First-principles data

CaHg5 (P6/mmm) | DFT (PBEsol) | E_f -0.19 eV per atom
TaMo3S5Se3 (P3m1), +2% biaxial strain in the (0001) plane | rev-vdW-DF2 (remark: doubtful) | maximum local spin moment 0.197 μ_B
CdZnSe2 (P3m1) | PBE+D4 | relative energy E_rel (reference: P-4m2 structure) 15.50 meV atom⁻¹
SiGe (Imm2), -0.75% biaxial strain in the (100) plane | HSE06@PBE | computed bandgap 0.97 eV; vs experiment: Si0.5Ge0.5 (alloy, amorphous): optical gap = 1.43 eV (film, hydrogenated a-Si,Ge:H, about 50 at.% Ge, magnetron sputtered, Tauc plot)
WZ aluminum arsenide, +3.6% biaxial strain in the (10-10) plane | DFT (PBE) | ΔE vs. the undeformed cell 25.27 meV atom⁻¹ | average in-plane stress (tensile positive) 4.587 GPa
Cd2HgZnS4 (P3m1), P3m1 order with 30% unlike pairs | DFT (PBEsol) | volume per atom 23.5 Å^3/atom
chalcopyrite zinc silicon arsenide | GLLB-SC | harmonic mean of the directional hole effective masses 0.208 mₑ
W3Re (P2/m), +2% biaxial strain in the (001) plane | DFT (PBEsol) | cell parameter a 2.774 Å | b-axis lattice constant 4.524 Å | unit-cell parameter c 5.111 Å | density ρ 19.41 g cm⁻³ | average nearest-neighbor distance 2.677 Å | shortest W nearest-neighbour distance 2.673 Å